According to WC, orthorhombic NiSi (space group Pmmn, No. 59) has a DOS within ~0.2 eV of E$_{F}$ of 0.274 states/eV per atom and a Fermi velocity averaged over the Fermi surface of 5.865 10⁵ m/s.
At the HSE06 level, a (11-20)-oriented rhombohedral ZnCuPt$_{2}$Sc$_{4}$ surface (space group R-3m, No. 166) (9.2 Å thick layer) shows a DOS within ~0.2 eV of E$_{F}$ of 0.600 states/eV per atom.
At the LDA level, a two-dimensional structure of monoclinic ReMoS$_{3}$Te (space group Pm, No. 6) (2-layer) (remark: doubtful: the cells may differ in a second way, such as a distortion that only some of them made, so their differences needn't come from the stated change) shows a DOS within ~0.2 eV of E$_{F}$ of 0.611 states/eV per atom.
At the GAM level, a (001)-oriented monoclinic Cu$_{4}$Y$_{3}$Si$_{2}$ surface (space group C2/m, No. 12) (23.0 Å thick layer) (remark: doubtful: the cells may differ in a second way, such as a distortion that only some of them made, so their differences needn't come from the stated change) shows a DOS within ~0.2 eV of E$_{F}$ of 0.557 states/eV per atom.
According to PBEsol, a (110)-oriented orthorhombic PtZr$_{3}$N surface (space group Cmcm, No. 63) (9.6 Å thick layer) has a DOS within ~0.2 eV of E$_{F}$ of 0.724 states/eV per atom.
According to PBEsol, the (10-10) surface of Zr3CoNi2Al3 (space group P-62m) (17.6 Å film) has a DOS within ~0.2 eV of E$_{F}$ of 0.800 states/eV per atom.
According to optPBE-vdW, orthorhombic CuV$_{3}$ (space group Cmmm, No. 65) has a DOS within ~0.2 eV of E$_{F}$ of 0.938 states/eV per atom and a Fermi velocity averaged over the Fermi surface of 3.200 10⁵ m/s.
At the PBEsol level, CoPt2Ni (space group Pmm2) shows a DOS within ~0.2 eV of E$_{F}$ of 1.137 states/eV per atom, a Fermi velocity averaged over the Fermi surface of 2.962 10⁵ m/s, a degree of spin polarisation around E$_{F}$ of -56.12 %, a shear modulus (VRH average) of 99.13 GPa, an aggregate Young's modulus Y (VRH) of 263.2 GPa and a largest atomic spin magnetic moment of 1.921 μB.
According to TM, tetragonal Ir$_{2}$Mg$_{2}$Si (space group P4/mbm, No. 127) has a DOS within ~0.2 eV of E$_{F}$ of 0.457 states/eV per atom.
At the PBEsol level, a (110)-oriented tetragonal AgTiZr surface (space group P4/nmm, No. 129) (9.8 Å thick layer) shows a DOS within ~0.2 eV of E$_{F}$ of 1.312 states/eV per atom.
According to BEEF-vdW, monoclinic VNb$_{2}$Se$_{4}$ (space group C2/m, No. 12) (remark: not the ground state) has a DOS within ~0.2 eV of E$_{F}$ of 0.404 states/eV per atom, a degree of spin polarisation around E$_{F}$ of 41.80 % and a largest atomic spin magnetic moment of 2.058 μB.
According to HSEsol, BaSrAl2 (space group Cmcm) has a DOS within ~0.2 eV of E$_{F}$ of 0.366 states/eV per atom.
According to r2SCAN+D3(BJ), a two-dimensional structure of tetragonal Ni$_{5}$AsTe$_{2}$ (space group I4/mmm, No. 139) (2-layer) has a DOS within ~0.2 eV of E$_{F}$ of 0.686 states/eV per atom.
At the PBEsol level, a (100)-oriented tetragonal Ni$_{5}$Fe$_{4}$ surface (space group I4/mmm, No. 139) (3.8 Å thick layer) shows a DOS within ~0.2 eV of E$_{F}$ of 1.172 states/eV per atom, a degree of spin polarisation around E$_{F}$ of -63.17 % and a largest atomic spin magnetic moment of 2.910 μB.
At the HSE06 level, a (100)-oriented tetragonal AlRu$_{4}$Ti$_{3}$ surface (space group I4/mmm, No. 139) (4.3 Å thick layer) shows a DOS within ~0.2 eV of E$_{F}$ of 0.627 states/eV per atom.
At the optB86b-vdW level, orthorhombic AlGaZn$_{2}$Ca (space group Imm2, No. 44) shows a DOS within ~0.2 eV of E$_{F}$ of 0.358 states/eV per atom.